{"compound": "amorphous HfO2 with 6.7 OH per nm²", "system": "surface Hf atom (bonded to 6 O, and to O of the adsorbate; 3.1 Å below the adsorbate-free surface's top heavy atom) beside intact adsorbed MoO2Cl2, coverage 0.84 per nm²", "method": "PBEsol ΔSCF on r²SCAN+rVV10 geometries", "remark": "its lab check passed, but had no case like this; one small patch, and a learned potential made the glass; its calibration, in a metal, may not carry over; less sure for a transition metal in a compound", "BE(Hf 4f7/2) relative to E_vac of the surface prior to adsorption (single-line experimental calibration) [eV]": 20.71}